DFT results

Rh$_5$ZrSi (P4/mmm, No. 123) by r2SCAN => shear elastic modulus 101 GPa, elastic modulus 264 GPa, Poisson ratio (ν) 0.30, density 10.1 g/cm^3, bulk modulus (K) 225 GPa, universal anisotropic index 0.19
Mg4Pt2InAl (P-6m2) by r2SCAN => reflectance at 450 nm 48 %, reflectance at 550 nm 59 %, reflectance at 633 nm 53 %, reflectance at 650 nm 53 %
Al$_4$CrZr (Pmma, No. 51) by r2SCAN => theoretical electronic band gap 0.00 eV
SnO$_2$ (Pnma, No. 62) by r2SCAN + spin-orbit coupling => r2SCAN band gap with spin-orbit coupling 2.17 eV [experimental value: SnO2 (P42/mnm): band gap = 3.47 eV (298 K)]